Within r2SCAN+rVV10, PbS (#63) is found to have a magnetic moment per atom of 0.0 μB/atom.
Within PBEsol, PbNbS2 (#187) is found to have a logarithmic average phonon frequency ω_log with spin-orbit coupling of 12.1 meV, a defect-free London length λ_L with spin-orbit effects included of 57 nm, a ξ_0 (clean limit, with SOC) of 1377 nm and an electron–phonon coupling constant times mean square phonon energy, including spin–orbit coupling of 195 meV².
Within HSE06, CuPS (#62) is found to have a calculated E_g^dir of 0.73 eV.
Na3BO3 (P21/c) was studied in r2SCAN, where its calculated band gap equals 3.7 eV.